Ga2Al2PAs3 in Pmm2 by PET-MAD-S 1.6 (machine-learned potential) => volume 22.2 Å³/atom